First-principles data

Pb3S2Se(010) surface in #11, 9.0 Å film | r²SCAN (remark: doubtful: the cells may differ in a second way, such as a distortion that only some of them made, so their differences needn't come from the stated change) | EA: 3.4 eV
La2AsBi(11-20) surface in #166, 8.9 Å film | r²SCAN | ionisation energy: 3.6 eV